DFT results

## orthorhombic Ba2GeN2 in Cmce
DFT-r2SCAN results
calculated band gap: 0.0 eV

## tetragonal DyPrLi2O2Se2 in P4mm
DFT-HSE06 results
remark: 4f levels left out
calculated band gap: 3.5 eV

## monoclinic IrBa6Te2I3 in C2/m
DFT-HSE06 results
calculated band gap: 0.0 eV

## tetragonal EuSrH2I2 in P4mm
DFT-HSE06 results
calculated band gap: 2.8 eV

## tetragonal Ru3Ta2Ti in P4/mmm
DFT-r2SCAN results
calculated band gap: 0.0 eV

## triclinic C17H15N5O2 in P1
DFT-HSE06 results
calculated band gap: 2.8 eV

## trigonal Zn2Au2Ba3As4 in P-3m1
r²SCAN+rVV10 results
calculated band gap: 0.0 eV

## monoclinic ScTl4Cl7 in C2/m
r²SCAN+rVV10 results
calculated band gap: 2.8 eV